With r²SCAN on HSE06 geometries, we obtain for vanadium (V, which isn't a vacancy) on C's site in C [Fd-3m] (charge 0, spin 1/2, about D2d symmetry, nucleus: C with 4 C at 1.54 to 1.56 Å, 2.96 Å from the atom with the most spin, mean of 8 alike) (remark: in a test radical the isotropic part was over 25% off the all-electron value) an isotropic ¹³C hyperfine coupling a of 0.30 MHz and an axial ¹³C hyperfine coupling b (A∥ = a + 2b) of 0.79 MHz.
With ωB97M-V//r²SCAN+rVV10, we obtain for the etch step (*Ge)2(*GeH)Ge(SH) + H2O(g) + H2O(g) → (*Ge)(*GeH)Ge(OH)(SH) + *GeH + H2O(g) (H2O breaking the Ge-Ge back bond, with a second H2O as the proton's relay) on Ge(100) 2×1 with each dimer SH-capped on one atom and H-capped on the other, the SH-capped atoms all on the same side of the row (at a site where one Ge atom starts bonded to S at 2.26, Ge at 2.45, Ge at 2.46, Ge at 2.50 Å, 1.28 nm² cell) (remark: r2SCAN+rVV10 missed its lab check on barriers) an activation barrier (from the adsorbed state) of 2.41 eV, a transition-state energy (relative to the separated reactants) of 1.44 eV and a reverse barrier (from the adsorbed products) of 1.26 eV.
Calculations on W(CO)6/Cu(100), clean surface (coverage 0.99 per nm², intact) with r²SCAN+rVV10 (remark: at best metastable, as a reacted form is lower in r2SCAN+rVV10) yield a net Bader charge on the adsorbate of -0.09 e and a work function change on adsorption of -0.29 eV.
With RPBE//rev-vdW-DF2, we obtain for the reaction HBr* → Br* + H* on Sc/Si-terminated ScSi(010) (axes c < a < b) (remark: the saddle is mainly another motion than the bond's breaking) an activation barrier from the adsorbed reactant of 0.05 eV and an energy of the transition state relative to the gas-phase reactant of 0.00 eV.
With r²SCAN+rVV10, we obtain for free-standing GaN(110) film, zinc blende (F-43m), 10 cation layers (indexed on a 4.5 × 4.5 × 4.5 Å cell, 2×2 cell, with 3 HF taken up on each face per 57 Å² cell) (remark: not checked against measurements; sensitive to the arrangement of H; the k-mesh can miss a band edge) an electron affinity (from the bulk band edge, mean of both faces) of 5.34 eV.
With optB88-vdW//rev-vdW-DF2, we obtain for the reaction Ni(CH3NC(CH3)NCH2)* → Ni* + CH3NC(CH3)NCH2* on Ni/Si-terminated NiSi(010) (axes b < a < c) (remark: the same calculation in rev-vdW-DF2 missed its lab check; the barrier may be far too high, as the top wasn't joined to the reactant; no saddle, as the path falls straight to the products) an energy of the proposed path's top above the adsorbed reactant of 0.36 eV.
Calculations on a Si atom (in Cl5Si2; bonded to 2 Cl and Si, and to 3 O of the surface) of the adsorbed product of the step O-H* + Si2Cl6 → O-Si(SiCl3)Cl2* + HCl (SiCl3 = trichlorosilyl) on (001)-oriented monoclinic HfO2 after surface hydroxylation (7.6 × 10¹⁴ OH/cm² in bridging sites) (coverage 0.95 per nm²) with r²SCAN on r²SCAN+rVV10 geometries (remark: the product may have lower forms) yield a Bader charge of Si (ground state) of 2.78 e, a Bader charge of Si (with the core hole, counting its charge) of 2.04 e and an adsorbate's gain of Bader electrons with the core hole (which overstates the charge transfer) of 0.47.
Calculations on an O vacancy plus H close to the interface between SiO2 and a polar face of GaN (5.8 Å into the amorphous SiO2 from interface 1, the Ga face, (0001), of GaN against SiO2) with HISS (remark: one site in one model; shallow levels aren't counted; the passivant doesn't stay bonded at the defect; the defect moves or rebonds away from this site) yield a stable charge with the Fermi level at the VBM of GaN of 3 e and a stable charge with the Fermi level at the CBM of GaN of -1 e.
With r²SCAN on HSE06 geometries, we obtain for the In_Sn–In_Sn pair in rutile tin(IV) oxide (charge +1, spin 3/2, about C1 symmetry, nucleus: O with 2 Sn at 2.16 to 2.17 Å and 1 In at 2.29 Å, 2.93 Å from the atom with the most spin) (remark: a lower, rearranged state exists; a state with opposed spins is lower; the ground state is unsure) a quadrupole coupling eQVzz/h of ¹⁷O of -9.22 MHz and a net spin on the atom (in its Voronoi cell) of 0.701 electrons.
With ωB97M-V//r²SCAN+rVV10, we obtain for the etch step *TiF + HCl(g) → *TiF-Cl + H (on 1 O) (HCl splitting its H-Cl bond) on fluorine-terminated (110) face of rutile TiO2 with 5.2 bridging and 5.2 singly coordinated F per nm² (1.15 nm² cell) (remark: not checked against measurements; sensitive to the slab's thickness; the surface is metastable, as it has a lower form) an adsorption energy before reaction (negative if bound) of -0.20 eV and a reaction energy (from the separated reactants to the product) of 1.24 eV.
Calculations on the etch step (*O)2Si(OH)2 + HF(g) + H2O(g) → (*O)SiF(OH)2 + *OH + H2O(g) (HF breaking the Si-O back bond, with H2O as the proton's relay) on a-SiO2 with 4.1 OH/nm² (at a site where one Si atom starts bonded to O at 1.60, O at 1.63, O at 1.64, O at 1.64 Å, 1.45 nm² cell) with ωB97M-V//r²SCAN+rVV10 with a CCSD(T) cluster correction (remark: r2SCAN+rVV10 missed its lab check on barriers; a better way to the gas may need less; one patch of a glass that a learned potential made; one site of one small amorphous model; the surface is metastable, as it has a lower form) yield an overall barrier (largest rise from any state to a later one, desorption included) of 0.92 eV.
With DFT-r2SCAN, we obtain for Ag solute at the (11-23)[1-100] symmetrical tilt grain boundary in hcp Ru (substituting for Ru 0.6 Å from the boundary plane, one solute atom per 0.83 nm²) (remark: this method missed its lab check) a segregation energy from a substitutional site in bulk Ru (negative if bound) of -0.80 eV.
Calculations on an O vacancy near the interface of an amorphous Al2O3 layer on a MoS2 monolayer (3.7 Å into the amorphous Al2O3 from interface 1, total charge +1, reaction: H in the O vacancy → the vacancy + H on a nearby anion) with HISS (remark: one path at one site in one model; not checked against measurements) yield a forward barrier of 3.40 eV, a reverse barrier of 0.37 eV and a reaction energy (final less initial state) of 3.03 eV.
With binary-encounter-Bethe (BEB) theory on G0W0 levels//ωB97X-D3(BJ), we obtain for gaseous Hf(OMe)4(OMe2) (name: (dimethyl ether)tetramethoxohafnium) (remark: not checked against measurements) a total electron-impact ionization cross section at 70 eV of 32.7 Å², a total electron-impact ionization cross section at 100 eV of 32.5 Å², a total electron-impact ionization cross section at 200 eV of 26.5 Å², a total electron-impact ionization cross section at 500 eV of 15.9 Å² and a total electron-impact ionization cross section at 1000 eV of 9.72 Å².
Calculations on the Zn_Ga–As_Ga pair in zinc-blende gallium monoarsenide [No. 216] (in its lowest form at each charge) with DFT-HSE06 yield a transition level above the valence band top at a hydrostatic volume change of -1.5% (+1/0) of 0.750 eV, a transition level above the valence band top at a hydrostatic volume change of +1.5% (+1/0) of 0.714 eV, a transition level above the valence band top at -2% biaxial strain in the (001) plane in the most favourable orientation (+1/0) of 0.672 eV, a transition level above the valence band top at +2% biaxial strain in the (001) plane in the most favourable orientation (+1/0) of 0.563 eV, a transition level above the valence band top at -1% strain under uniaxial stress along [110] in the most favourable orientation (+1/0) of 0.670 eV and a transition level above the valence band top at +1% strain under uniaxial stress along [110] in the most favourable orientation (+1/0) of 0.679 eV.
Calculations on the Al_N defect in 2H-aluminium nitride (net spin 3 μB at charge +1 and 2 μB at charge 0) with DFT-r2SCAN (remark: such values missed their lab check) yield a relaxation energy (charge +1, from the geometry of charge 0) of 0.81 eV, a Huang Rhys factor (charge +1, from the geometry of charge 0) of 19, an effective phonon energy (charge +1, along the +1/0 configuration coordinate) of 36 meV, a relaxation energy (charge 0, from the geometry of charge +1) of 0.73 eV, a Huang Rhys factor (charge 0, from the geometry of charge +1) of 17 and an effective phonon energy (charge 0, along the +1/0 configuration coordinate) of 35 meV.